First-principles data

Compound; Case; Theory; Remark; Result
NbI5 adsorbed on Si-terminated NbSi2(10-12) precovered with 7.8 Cl per nm²; 1.53 nm² cell; optB88-vdW//rev-vdW-DF2; "the same calculation in rev-vdW-DF2 missed its lab check on clean surfaces; the surface itself rearranges; the layer rearranges into a lower form than its reference; an adsorbed state may be short-lived; it may split as it lands; the layer has a lower arrangement that the search missed"; adsorption energy ΔE_ads (exothermic negative) -0.85 eV
reaction ZrCp2Cl* → ZrCp2* + Cl* on Si-terminated ZrSi2(021) (axes c < a < b); -; harmonic transition-state theory on r2SCAN+rVV10//rev-vdW-DF2; the same calculation in rev-vdW-DF2 missed its lab check on barriers; "log10 of the forward rate constant in s⁻¹ at 200 °C 4.7; log10 of the forward rate constant in s⁻¹ at 300 °C 6.1; log10 of the forward rate constant in s⁻¹ at 400 °C 7.1; base-10 logarithm of the per-site reverse rate constant in s⁻¹ at 300 °C and unit coverages 1.6"
ferroelectric orthorhombic HfO2; pair made of a lanthanum-for-hafnium substitution and a tantalum-for-hafnium substitution (LaHf–TaHf), charge -3, spin 1/2, about C1 symmetry, nucleus: Ta with 6 O at 2.00 to 2.39 Å and 1 Hf at 2.93 Å, part of the defect and with the most spin; DD-PBE0 on HSE06 geometries; "transition-metal guests' couplings missed their lab check; the electron may be partly the host's own; the orbital term is left out, and may be large; the isotropic part lacks core polarization"; dipolar hyperfine coupling constant of ¹⁸¹Ta (T in A∥ = a_iso + 2T) 44.9 MHz
m-ZrO2; pair made of a nitrogen-for-oxygen substitution and interstitial fluorine (N_O–F_i), charge -1, spin 1/2, on the O site with 3 Zr at a mean 2.09 Å, about C1 symmetry, nucleus: Zr with 6 O at 2.05 to 2.32 Å and 1 N at 2.18 Å, 2.18 Å from the atom with the most spin; r2SCAN on HSE06 geometries; "this charge is never the stable one; the isotropic part lacks core polarization; in a test radical the isotropic part was over 25% off the all-electron value"; Zr-91 spin-dipolar hyperfine constant A_dip (A∥ = A_iso + 2A_dip) 0.49 MHz